| Crystal | Symmetry | Theory | Calculated band gap [eV] |
|---|---|---|---|
| CaAgCs2Cl6 | #123 | HSE06 | 0.0 |
| Li2CaSiO4 | I-42m | GW (G0W0@r2SCAN) | 8.6 |
| AgMoHf2 | #123 | r2SCAN | 0.0 |
| SnSr2BaO5 | #71 | HSE06 | 4.3 |
| Bi2Ca5As2 | #64 | r2SCAN+rVV10 | 0.0 |
| BiLi6RbO6 | #166 | HSE06 | 3.2 |
| TaP4 | #15 | HSE06 | 0.0 |
| AgRb2H3 | #69 | HSE06 | 2.3 |
| MgPbRb2Br6 | #14 | r2SCAN+rVV10 | 3.7 |
| C10H10Cl6N2Os | #72 | r2SCAN+rVV10 | 0.6 |
| Li2AgInCl6 | R3 | HSE06 | 3.7 |
| Hg3O5As | #14 | HSE06 | 2.6 |
| Gd5Ge3O | #193 | r2SCAN | 0.0 |
| hexagonal cesium manganese fluoride | - | HSE06 | 5.7 |
| Bi2BeK4 | #166 | HSE06 | 1.1 |
| TiUF7 | #4 | r2SCAN+U | 0.9 |
| NiAs-type CoSb | P63/mmc | HSE06 | 0.0 |
| Pa2BaRb2S7 | #139 | HSE06 | 2.1 |
| KMoO6P | #70 | HSE06 | 4.4 |
| Cr2BaH6 | #65 | HSE06 | 0.7 |
| AmLiFr2I6 | #225 | HSE06 | 1.6 |
| Pu3NpRb4O12 | #71 | HSE06 | 2.5 |
| C4H8N10O4 | #14 | HSE06 | 5.1 |
| PaSr2Tl3O6 | #12 | HSE06 | 2.9 |
| Ag2RbAsSe4 | #23 | HSE06 | 0.7 |
| La3Ni7Ge4 | C2/m | r2SCAN | 0.0 |
| Sb3SCl7 | #8 | r2SCAN+rVV10 | 2.7 |
| thallium(I) trithiocarbonate | #15 | HSE06 | 2.1 |
| Nb2S3 | #12 | r2SCAN | 0.0 |
| AuHgNaS2 | #49 | HSE06 | 2.6 |
| YbPuP2O8 | #5 | r2SCAN | 0.0 |
| NiCu2Se3 | #9 | HSE06 | 0.0 |